Simulation summary

Al2 Co3 W1 [P4/mmm, tetragonal] by EAM (force field) (remark: doubtful: it relaxed to a cell whose proportions differ from the given one's by over 8%) => atomic volume 14 A^3/atom
ordered Hf0.5Zr0.5TaSi [Cm, monoclinic] by HSE06 => density of electronic states g(E) within roughly 0.2 eV on either side of the Fermi level 0.439 states/eV per atom
Hf2Zr3Cu [P4/mmm] by r²SCAN => out-of-plane (c-axis) ρλ product 19.61 10⁻¹⁶ Ω m²
NaIrS2 [R-3m] by WC => formation energy per atom -0.7 eV atom⁻¹